| formula | space group | expt. | functional | result |
|---|---|---|---|---|
| UTc2Ni | P4/mmm | - | r2SCAN | density ρ 13.57 g/cm3; energy relative to the most stable decomposition products 5 meV per atom; cohesive energy 5.83 eV per atom; D(E_F) 0.87 per eV per atom |
| Mg3HgFe4P16O48 | P2 | - | r2SCAN+U | density ρ 3.32 g/cm3; energy relative to the most stable decomposition products 12 meV per atom |
| CaCd2As2 | P-3m1 | density 5.74 g/cm³ (CaAl2Si2 type, X-ray density, X-ray diffraction) | r2SCAN | density ρ 5.69 g/cm3; energy relative to the most stable decomposition products -86 meV per atom; cohesive energy 2.74 eV per atom |
| D022 TiAl3 | - | density 3.369 g/cm³ (D0_22) | r2SCAN | density ρ 3.42 g/cm3; cohesive energy 4.30 eV per atom; D(E_F) 0.393 per eV per atom |